Calculated properties

r²SCAN run on Ni3Mo [Pmmn] finished: resistivity at 300 K of a square wire 8 nm wide in r2SCAN, with any correction for spin-orbit coupling = 13.4 μΩ cm, Drude lifetime of the electrons at 300 K in r2SCAN, with any correction for spin-orbit coupling = 14.7 fs, phonon-limited resistivity at 77 K by Ziman's formula in r2SCAN, with any correction for spin-orbit coupling = 2.45 μΩ cm, plasma energy in r2SCAN, with any correction for spin-orbit coupling = 3.93 eV, rise of the phonon-limited resistivity with temperature at 300 K in r2SCAN, with any correction for spin-orbit coupling = 0.380 % per K, ratio of the highest to the lowest resistivity by direction in r2SCAN, with any correction for spin-orbit coupling = 6.20
r²SCAN run on NbAlCa2O6 [P21/c], (11-3) face finished: surface energy = 1.51 J/m²
r2SCAN, for the best-conducting or the mean polarisation run on Sc5GeTe5 [C2/m] finished: energy of the lowest plasmon for the best-conducting or the mean polarisation = 0.74 eV
GGA-PBEsol run on Fe4Co8Ga3Ge [Pm-3m] finished: phonon-limited resistivity at 300 K along the best direction = 6.53 μΩ cm, mean spin polarisation of a current that phonons alone scatter = 71 %, size of the mean spin polarisation of a current that phonons alone scatter = 71 %, largest spin polarisation along any direction of a current that phonons alone scatter = 71 %
PBEsol, harmonic run on perovskite ZnKF3 [Pm-3m], element: F finished: root-mean-square displacement of F along one axis at 298 K by PBEsol = 0.138 Å
r²SCAN run on TiCu4Te4 [I-42m], (101) face finished: surface energy = 0.45 J/m²
Meep, on r2SCAN run on YRhSi [Pnma] finished: wire-grid extinction ratio at 248 nm = 28.7 dB, wire-grid transmittance at 248 nm = 44 %
r²SCAN run on n = 2 Ruddlesden–Popper Ti2Sr3O7 finished: lattice thermal conductivity in r2SCAN at 300 K in the best direction = 5.69 W/(m K)
the Boltzmann equation for a metal (r2SCAN, scaled by Ziman's formula, with PBEsol's spin-orbit correction) run on BiBa3O [Pm-3m] finished: phonon-limited resistivity at 77 K by Ziman's formula in r2SCAN, with any correction for spin-orbit coupling = 9.42 μΩ cm
G0W0 from r2SCAN run on InScS3 [Cmc21], start: r²SCAN, carriers: holes finished: hole mass by G0W0, in the lightest direction = 0.37 mₑ, hole mass by G0W0, in the heaviest direction = 1.76 mₑ, assured density-of-states mass of the holes by G0W0 = 1.12 mₑ, complexity factor of the holes by G0W0 = 1.7, assured complexity factor of the holes by G0W0 = 1.7
TASK run on SnIn2MgO6 [R3] finished: theoretical excess of the least direct gap over the band gap in TASK = 0.05 eV
r²SCAN run on Ni4Fe5 [I4/mmm] finished: largest atomic moment = 3.00 μB, magnetisation = 1.95 T, size of the spin polarisation at Fermi level = 34 %, lead of parallel spins over the best other order = 103 meV per magnetic atom
r2SCAN+rVV10 run on Ca3Te2S [C2/c], (131) face finished: ionization potential = 4.84 eV
r2SCAN+rVV10 run on BaGaF5 [P212121] finished: bulk modulus = 57 GPa
Boltzmann equation in r2SCAN run on Ta3LuO9 [P21/m] finished: share of the lattice thermal conductivity that is tunnelling between modes at 300 K by the Boltzmann equation in r2SCAN = 10.39 %, ratio of the best direction's lattice thermal conductivity to the worst's at 300 K by the Boltzmann equation in r2SCAN = 1.67, lattice thermal conductivity in its worst direction at 300 K by the Boltzmann equation in r2SCAN = 4.64 W/(m K), mean width of the phonons, as a share of their frequency, at 300 K by the Boltzmann equation in r2SCAN = 2.22 %, mean lattice thermal conductivity in r2SCAN at 300 K = 5.74 W/(m K)
r²SCAN run on Ir7Cr3 [Amm2] finished: volume = 13.7 Å³ per atom